the F–Si(μ-O)Si–H surface dimer was studied in VASP (PBE, half hole), where its O 1s binding energy shift equals -0.94 eV and its Si 2p chemical shift for the left atom equals 1.91 eV.

Within our DFT code (PBEsol), Si: the Si(001) surface with 1 Cl and 2 H added, structure 25c8e9 is found to have a ΔE vs. initial structure of -5.68 eV.

Within r²SCAN, NbAsS2 (R-3m) is found to have a largest site-resolved magnetic moment of 0.43 μB, a magnetic polarization J of 0.00 T, an absolute value of the spin polarization at EF of 0.0 % and an energy advantage of parallel spin alignment over the best alternative arrangement of -4.8 meV per magnetic atom.

Within a learned potential, which relaxed it where DFT didn't, Ga2Ti2V2N3 (P-3m1, No. 164) is found to have a relaxed volume (MLIP only) of 11.29 Å^3/atom, a formation energy (MLIP relaxation, no DFT) of -1.144 eV per atom and an energy above the hull after geometry optimization with a machine-learning force field alone of 29 meV per atom.

Within r²SCAN, CsAuSn2 (Cmcm, No. 63) is found to have an E_form of -0.34 eV per atom.

Within r²SCAN, NaMoO2(PO4) (Fddd, No. 70) is found to have a high-frequency dielectric constant ε∞ (r2SCAN) of 2.84.

Within r²SCAN, ReMnIr2 (Pmm2, No. 25) is found to have a magnetization M of 0.00 μB per atom.

Within r²SCAN, YTa5Ru4 (P4/mmm, No. 123) (remark: the magnetic order is undecided) is found to have a largest site-resolved magnetic moment of 0.27 μB, a magnetic polarization J of 0.07 T, an absolute value of the spin polarization at EF of 3 % and an energy advantage of parallel spin alignment over the best alternative arrangement of 0.0 meV per magnetic atom.

Within DD-RSH-CAM, LiTl3Cl6 (Fm-3m, No. 225) is found to have a calculated Eg (DD-RSH-CAM) of 4.00 eV.

Sn-doped Al26Ga22N48 was studied in HSE (32% exact exchange), where its energy of formation from the unstrained binaries equals 11 meV per cation.

Within r²SCAN, Hf2S (P-3m1) is found to have a magnetization M of 0.00 μB per atom.

Within r²SCAN, Ta3S2 (Aem2) is found to have a magnetization M of 0.00 μB per atom.

Within r2SCAN+rVV10, TlOCl (thallium oxychloride) (R-3m, No. 166) is found to have a magnetization M of 0.00 μB per atom.

Within band alignment in G0W0 (on r2SCAN's bands), the (0001) surface of PbBiSbO6 (P312) is found to have an ionization energy (G0W0) of 6.43 eV and a depth of the G0W0 conduction band minimum below the vacuum level at the most stable surface of 3.58 eV.

Within GGA-PBE, the (001) surface of Cs2Ni3RhAs4 (P-4m2, No. 115) (another cut, no spin) is found to have a specific surface energy of 0.43 J m-2.

Within RPBE, the (0001) surface of Rh2In2Sn (P3m1, No. 156) is found to have a carbon adsorption energy calculated with the RPBE functional of 3.82 eV, a RPBE-calculated adsorption energy E_ads for CH3 of 1.04 eV and a difference in adsorption energy (C minus CH3) calculated with the RPBE functional of 2.78 eV.

Within r²SCAN, Ba4RhPt3 (P-3m1, No. 164) is found to have an E_form of -0.71 eV per atom.

Within r2SCAN+rVV10, the (111) surface of YPdPb (F-43m, No. 216) is found to have a specific surface energy of 1.27 J m-2.

L12 Pd3Sn (Pm-3m) was studied in r²SCAN, where its E_form equals -0.50 eV per atom.

Within r²SCAN, NaPaO3 (Pnma) is found to have a magnetization M of 0.00 μB per atom.

Within r2SCAN+rVV10, 1T-Lu2CCl2 (P-3m1, No. 164) is found to have a magnetization M of 0.00 μB per atom.

Within GGA-PBE, the (110) surface of PtTl2 (I4/mcm, No. 140) is found to have a WF of 3.71 eV.

Ba2Ir3Ag (R-3m, No. 166) was studied in r²SCAN, where its E_form equals -0.12 eV per atom.

The (103) surface of LuCu2Si2 (I4/mmm, No. 139) was studied in r²SCAN, where its adsorption energy of intact NH3 (r²SCAN) equals -1.13 eV.

NbOCl2F (Cmcm, No. 63) was studied in HSE, where its calculated Eg equals 2.68 eV.

Mg2Zr2Nb3B12 (R-3m, No. 166) was studied in r²SCAN, where its volume per atom equals 10.3 Å^3/atom.

Within r²SCAN, NdNiIn2 (Cmcm, No. 63) is found to have a volume per atom of 21.7 Å^3/atom.

Within r²SCAN, Rb2Cu9S6 (Pmm2, No. 25) is found to have a volume per atom of 18.6 Å^3/atom.

Within r²SCAN, Heusler MgNi2Sb is found to have a calculated Eg of 0.00 eV.

AlOCl (Pmmn) was studied in HSE, where its calculated Eg equals 7.37 eV.

Within r²SCAN, CsYBeSe3 (Cmcm, No. 63) is found to have a calculated minimum direct band gap of 2.65 eV.

Within r2SCAN+rVV10, the (101) surface of LaNiSb2 (P4/nmm, No. 129) (no spin) is found to have a WF of 4.41 eV.